Calculated properties

compound  symmetry  case  theory  long-wavelength refractive index (HSE06-IPA)  zero-frequency IPA birefringence from the HSE06 band structure
Ag1 F6 Zr1  I4/m, No. 87  wavelength: 193  HSE06 with independent particles, at long wavelengths  1.46  0.062
Se2 Zr1  P-3m1, No. 164  wavelength: 1550  HSE06 with independent particles, at long wavelengths  3.30  0.378